Calculated properties

1. monoclinic HfO2(001) between Ti3AlC(001) electrodes, O atom (bonded to 1 Si at 1.67 Å and 2 Hf at 2.13 to 2.24 Å; bonded to the added Si; 4.4 Å into the monoclinic HfO2(001) from the electrode's outer plane) at Si on Hf's site (2.9 Å into the monoclinic HfO2(001) from the electrode's outer plane) in a stack: PBEsol ΔSCF on r2SCAN geometries (remark: atoms' shifts narrowly missed their lab check; one small model of the interface; the stack's own moments are left out) O 1s core-level shift relative to the same atom in the defect-free structure 1.08 eV, initial-state term of ΔE_B(O 1s) relative to the same atom in the defect-free model 0.60 eV, core-hole screening contribution to the O 1s shift with respect to the same atom in the absence of the defect 0.48 eV
2. reaction Cu(P(CH3)3)(acac)* → Cu(P(CH3)3)* + acac* on Al-terminated θ-CuAl2(001) precovered with 1.6 acac per nm², 1.83 nm² cell, acac: acetylacetonate: r2SCAN+rVV10//rev-vdW-DF2 (remark: the same calculation in rev-vdW-DF2 missed its lab check on clean surfaces' barriers; the layer rearranges into a higher form than its reference, and a lower one may exist; only an estimate, as no saddle converged; the clean surface's value is doubtful) change in transition-state energy from the clean surface, with both energies relative to the gas 0.07 eV
3. bare Co(0001), ordered monolayer of the carboxylic acid C12H22O2 (R-COOH → RCOO* + ½ H2, R = undec-10-enyl), 3.81 molecules per nm², 1 per cell: rev-vdW-DF2 (remark: not checked against measurements) per-molecule reaction energy ΔE_r (from the uncoated surface and gaseous reactant, ΔE_r < 0 favorable) -1.87 eV, monolayer formation energy per unit area from the uncoated surface and the gas (negative if favourable) -7.1 eV/nm², work function Φ of the uncoated substrate 5.22 eV
4. monoclinic HfO2 (space group P21/c), Nb on Hf's site next to interstitial H, charge -1, C1 symmetry, atom: the defect's H, with 1 Nb, 3 O and 1 Hf as neighbours: r2SCAN largest wavenumber from the one-atom partial Hessian (rest of the lattice frozen) 1757 cm^-1, Einstein-oscillator wavenumber ν̃_E for one atom vibrating along its second-stiffest axis in an otherwise rigid lattice 1220 cm^-1, lowest vibrational wavenumber from the single-atom partial Hessian (all other atoms frozen) 919 cm^-1
5. theta-Al2O3 (space group C2/m), Ga on Al's site next to Hf on Al's site, in its lowest form at each charge: DD-r2SCAN (remark: not checked against measurements) trace of the relaxation volume tensor for q = +1, E_F at the VBM 13.2 Å³, trace of the relaxation volume tensor for q = +1, E_F at the CBM 20.4 Å³, dΔE_f/dε for (001) in-plane biaxial strain (positive in tension), q = +1, ε_F = 0 at the VBM -286 meV/%, strain derivative of the defect formation energy under uniaxial tension along [100], charge state +1, Fermi level at the VBM -65 meV/%
6. amorphous La2Si2O7, reaction La-O + HCl → La-Cl + H-O of one molecule with one La-O bond, at one 2.64 Å bond picked as typical, with the attacked La bonded to 8 O, and the leaving O to 1 Si and 3 La at angles of 94°, 98° and 113° to the bond: PBE0-D3(BJ) on r2SCAN+rVV10 geometries (remark: a learned potential made the glass; the molecule falls apart with no barrier; the attacked bond doesn't fully break) calculated E_g(Γ) of the product cell 6.97 eV
7. amorphous Ga-Zn oxide (Ga:Zn = 1:1), Zn atom (bonded to 4 O at 1.89 to 2.14 Å), defect-free, quenched sample 3: r2SCAN with semicore states (remark: such values missed their lab check; a learned potential made the glass) ⁶⁷Zn quadrupole coupling constant (C_Q) 18.3 MHz
8. NH2 on an AlN(0001) slab with 75% as many F as top Al atoms, not dissociated, surface concentration 1.00E14 cm-2: HSE06-D3//r2SCAN+rVV10 (remark: not checked against measurements; the slab has an unscreened polarization field; a bond of the surface opens) energy of adsorption, negative when adsorption is favorable -2.31 eV